First-principles data

formula; space group; theory; result; lab value
Al2 O4 Pb1; Ama2; r²SCAN; "refractive index n_a (E ∥ a) 1.875; refractive index n_b (E ∥ b) 1.841; refractive index for polarisation parallel to the c-axis 1.877"; Al2 O4 Pb1 (phase not stated): refractive index 1.91 (at 589 nm, in the basal plane), refractive index 1.85 (at 589 nm, along c)
Ge3 Si13; P1; r²SCAN; "index of refraction (polarization at polar angle 76° from z, azimuth 164° from x) 3.498; index of refraction (polarization at polar angle 39° from z, azimuth 55° from x) 3.499; index of refraction (polarization at polar angle 55° from z, azimuth −95° from x) 3.499"; -